First-principles data

With optPBE-vdW, we obtain for TiWCo5NiAl4 (Pmmm, orthorhombic) (remark: doubtful: it includes the strain energy of another functional's geometry) a ΔEf of -0.41 eV/atom.
Calculations on PdV2S2Se4 (C2/m, monoclinic) with rVV10 yield a ΔEf of -0.59 eV/atom.
With GGA-PBEsol, we obtain for V7AlN2 (Fm-3m) a ΔEf of -0.64 eV/atom.
With r²SCAN+D3(BJ), we obtain for C2HgN2Te2 (Cmce, orthorhombic) a ΔEf of 0.61 eV/atom.
Calculations on RbCaSbBr6 (P-31c, trigonal) with r²SCAN+rVV10 (remark: doubtful: it includes the strain energy of another functional's geometry) yield a ΔEf of -1.70 eV/atom.
Calculations on YPt2Si (P63/mmc) with PET-OMat-S (machine-learned potential) yield a ΔEf of -1.06 eV/atom.
Calculations on Pb2ZnS3 (Amm2, orthorhombic) with GGA-PBEsol yield a ΔEf of -0.43 eV/atom.
With BEEF-vdW, we obtain for Fe8Ag (I4/mmm, tetragonal) (spins ferromagnetic) (remark: doubtful: it includes the strain energy of another functional's geometry) a ΔEf of 0.15 eV/atom.